DFT (PBEsol) run on LiPt, thin (11-20)-oriented layer, thickness ≈ 8 Å, Ag substituted for the outermost Li finished: WF = 4.70 eV
DFT (PBEsol) run on thallium(I) oxide, neutral O vacancy (V(O)) in a sheet, 36-site supercell (remark: doubtful) finished: WF = 3.98 eV
DFT (PBE) run on Fe2RhCo (Cmcm), (001) surface, 6.2 Å film finished: WF = 4.79 eV
DFT (PBE) run on hexagonal molybdenum phosphide, (11-20) slab, slab thickness = 11.4 Å finished: WF = 4.59 eV
DFT (PBE) run on NbSe2, Bi substituting for Nb in a sheet, 8.33% Bi finished: WF = 5.58 eV
r2SCAN meta-GGA run on indium antimonide, thin (100)-oriented layer, thickness ≈ 12 Å, P substituted for the outermost Sb finished: WF = 4.86 eV
r2SCAN meta-GGA run on TiCoSi (Pnma), (100) surface, 12.1 Å film finished: WF = 4.90 eV
DFT (PBEsol) run on D019 Zr3Al, (0001) slab, slab thickness = 7.5 Å finished: WF = 4.00 eV